Computed values

compound	system	theory	remark	nuclear quadrupole coupling constant C_Q of ¹⁷O [MHz]
a-InGaZnO4 model prepared by cooling at 3 K/ps	O atom (bonded to 1 In and 3 Zn at 1.96 to 2.18 Å), melt-quench model no. 2, without defects	LAK on r2SCAN geometries	such values missed their lab check; a learned potential made the glass	-2.37